[r2SCAN+D3(BJ)] PAt3 (space group R-3), +1.5% biaxial strain in the (0001) plane: conduction-band effective mass = 0.54 m_0
[PBEsol] ordered Ni3Si0.5Ge0.5 (space group R-3m): DOS within ~0.4 eV of E_F = 0.655 states/eV per atom
[SevenNet-l3i5 (machine-learned potential)] PbGe2Br6 (space group C2/m): E_form = -0.75 eV per atom
[HSE12s] Zr4Ti2NbBi (space group Amm2): DOS within ~0.2 eV of E_F = 0.727 states/eV per atom
[r²SCAN] PbCd3S3Te (space group R3m): E_form = -0.62 eV per atom
[PBEsol] Ni2AuCuSn4 (space group P-3m1): DOS within ~0.4 eV of E_F = 0.418 states/eV per atom
[PBEsol] Ba3Ag3AuIn2 (space group Cm), +1% biaxial strain in the (100) plane: V/N = 28.9 Å3/atom
[PET-OMat-S (machine-learned potential)] Pt3Co3Al2 (space group Pmmm): V/N = 13.4 Å3/atom
[optB86b-vdW] Au4CoSn2S7 (space group C2) (remark: not the ground state): largest on-site spin moment = 2.199 μB
[PET-OMAD-S (machine-learned potential)] Sn3S2Te (space group Immm): E_form = -0.37 eV per atom
[PBEsol] LiAlSe2 (space group I-42d), -2.4% uniaxial strain along [100]: hole effective mass (harmonic mean over directions) = 0.556 m_0, strain energy = 1.368 meV per atom, uniaxial stress (+ tensile, − compressive) = -0.722 GPa
[MACE-MPA-0 (machine-learned potential)] Ca3HfRh8 (space group P3m1): V/N = 17.6 Å3/atom